Ti at the Σ17 (410) symmetric tilt grain boundary ([001] tilt axis) in fcc Cu, 1 solute atom per 0.79 nm²
functional: RPBE
remark: the same calculation in r2SCAN missed its lab check
segregation energy from a substitutional site in bulk Cu (negative if bound) (most stable site): -0.64 eV